Computed values

NaSc3HgSbAs3 (R3m); vdW-DF-C09 (remark: doubtful: it includes the strain energy of another functional's geometry); enthalpy of mixing ΔH_mix from the P-43m end members NaSc3HgSb4 and NaSc3HgAs4 -0.483 meV per atom